First-principles data

Crystal; Case; Functional; Remark; Result
Si(100)-(2×1):H with one H bonded to each Si of every dimer; "band of the antisymmetric C-H stretch of CH3 bonded to O (the lower in wavenumber of 2 such; 2 modes per cell) at the reacting site after the step Si-H* + Si(nPr)(OMe)3 → Si-Si(nPr)(OMe)2* + MeOH, cell area 1.2 nm²"; GGA-PBEsol; "not checked against measurements; the product may have lower forms; rough, from few k-points"; in-plane IR intensity per cell (x + y) 98 km/mol
amorphous SiO2 surface carrying 4.1 × 10¹⁴ OH/cm²; "band of the antisymmetric C-H stretch of CH3 bonded to N (mixed with the antisymmetric C-H stretch of CH3 bonded to Si; the higher in wavenumber of 2 such; 2 modes per cell) at the reacting site after the step O-H* + SiMe3(NMe2) → O-SiMe2(NMe2)* + CH4, cell area 1.5 nm²"; rev-vdW-DF2; "not checked against measurements; one small patch, and a learned potential made the glass; the product may have lower forms"; I_IR per cell (E ⊥ surface) 6.3 km/mol